crystal & case & theory & remark & ΔE$_{seg}$ of Y from the middle of the slab (favorable if < 0) [eV per Y] \\
\hline
free-standing Hf$_{0.5}$Zr$_{0.5}$O$_{2}$ slab (parent phase: polar orthorhombic Pca21, orientation: (111), cation layers: 6) & polar axis c, Hf and Zr in alternate planes, with 1 × (OH⁻ added on the positive face and H⁺ added on the negative face), doped with 2 Y for Hf and 1 O vacancy per 45 Å² cell, dopants in the outermost cation layer at the polarization's negative face & r2SCAN+rVV10 & this method missed its lab check; includes a lasting rearrangement of the host; the doped film is only metastable with the dopants in the middle & -0.857 \\